When W2Se3Te (Imm2) (-1% (010) biaxial strain) is calculated with PBE+D3(BJ) (remark: doubtful), the electron effective mass m* is 0.41 mₑ. When Ga4P2AsSb (Pmm2) is calculated with GFN1-xTB (tight binding), the lowest zone-center optical phonon frequency (negative if imaginary) is 36.16 cm^-1. We ran r2SCAN on SnGeSi2O8 (P2/m) and found that its electron effective mass m* is 0.30 mₑ. We ran SevenNet-l3i5 (machine-learned potential) on ZrHf3Si2Ge2 (Pm) and found that its volume per atom is 18.0 Å3/atom.